Calculated properties

Compound, Symmetry, System, Method, "Theoretical direct gap Eg,dir [eV]"
monoclinic TaMoSe4, Cm, "two-dimensional crystal, layer number N = 1", rVV10, 0.215
AgBO2, C2/c, "(001) surface, 7.6 Å film", r2SCAN+rVV10, 2.462